First-principles data

r2SCAN meta-GGA predicts that the recoil ejection of SiH from the surface of HBr-modified Si(100) (0.8 HBr nm⁻² added to the bare p(2×2) buckled-dimer surface) (surface-normal impulse toward the vacuum on all of SiH, linked to the slab by 3 Si–Si bonds, its Si located 2.02 Å below the uppermost atom, 1.18 nm² cell at 0 K) (remark: on a coarse k-mesh that may miss the band edges) has a calculated Eg (slab, before recoil) of 0.63 eV.